{"compound": "Ge2TeSe", "space_group": "No. 160", "system": "temperature: 900, bands: hse06, doping: 19", "method": "Boltzmann transport in two models of scattering (r2SCAN's bands fitted to HSE06's, with spin-orbit coupling)", "two-signed thermoelectric power at T = 900 K [μV/K]": 0.0}
{"compound": "Pb2SeS", "space_group": "No. 166", "system": "temperature: 900, bands: hse06, doping: 19", "method": "Boltzmann transport in two models of scattering (r2SCAN's bands fitted to HSE06's, with spin-orbit coupling)", "two-signed thermoelectric power at T = 900 K [μV/K]": -3}